1. perovskite CaCrO₃: r2SCAN+U density 4.44 g/cm³, energy above competing phases 46 meV/atom
2. BaCdBi2 in I4/mmm: r2SCAN density 8.07 g/cm³, energy above competing phases -13 meV/atom, cohesive energy 2.58 eV/atom, states at Fermi level 0.15 per eV per atom [lab value: density = 8.27 g/cm³ (SrZnBi2 type, single crystal, X-ray density, X-ray diffraction)]
3. Ca₃Ni₂Zn₂P₄ in P-3m1: r2SCAN density 4.08 g/cm³, energy above competing phases 38 meV/atom, cohesive energy 3.84 eV/atom, states at Fermi level 0.35 per eV per atom
4. LaY₂Pd in Pnma: r2SCAN density 5.87 g/cm³, energy above competing phases 12 meV/atom, cohesive energy 4.53 eV/atom, states at Fermi level 0.73 per eV per atom
5. Ga4Sb3As in P-43m: r2SCAN+rVV10 density 5.55 g/cm³, energy above competing phases 24 meV/atom, cohesive energy 3.19 eV/atom
6. Sb₂Se in P-3m1: HSE06+D3 density 6.64 g/cm³, energy above competing phases 26 meV/atom
7. Sr₅Bi₂Te₂S₆ in P-3m1: r2SCAN density 4.88 g/cm³, energy above competing phases 8 meV/atom, cohesive energy 4.13 eV/atom
8. RaY₂NiO₅ in Immm: r2SCAN density 7.20 g/cm³, energy above competing phases 14 meV/atom, cohesive energy 6.19 eV/atom
9. Mn₃Fe₂SiC in Cmcm: r2SCAN density 6.76 g/cm³, energy above competing phases 38 meV/atom, cohesive energy 4.62 eV/atom, states at Fermi level 0.37 per eV per atom
10. Ba₃BiBr₂ in Immm: r2SCAN+rVV10 density 5.45 g/cm³, energy above competing phases 26 meV/atom, cohesive energy 3.80 eV/atom, states at Fermi level 0.39 per eV per atom
11. Ba₃Lu₂O₅Te in P4/mmm: r2SCAN density 7.18 g/cm³, energy above competing phases -5 meV/atom, cohesive energy 6.03 eV/atom
12. Sc4O in Cmm2: r2SCAN density 3.36 g/cm³, energy above competing phases 20 meV/atom, cohesive energy 5.06 eV/atom, states at Fermi level 0.60 per eV per atom
13. ordered Mg₀.₅Cd₀.₅Te₀.₂₅Se₀.₇₅ in C2: r2SCAN+rVV10 density 4.61 g/cm³, energy above competing phases 47 meV/atom, cohesive energy 3.10 eV/atom
14. Ca₆Rh₂In in Immm: r2SCAN density 3.68 g/cm³, energy above competing phases 9 meV/atom, cohesive energy 3.26 eV/atom, states at Fermi level 0.30 per eV per atom
15. ZnCN₂ (zinc carbodiimide) in I-42d: r2SCAN+rVV10 density 3.42 g/cm³, energy above competing phases -121 meV/atom, cohesive energy 4.91 eV/atom
16. AlTa₂O₆ in Cmmm: r2SCAN density 8.35 g/cm³, energy above competing phases 41 meV/atom, cohesive energy 7.12 eV/atom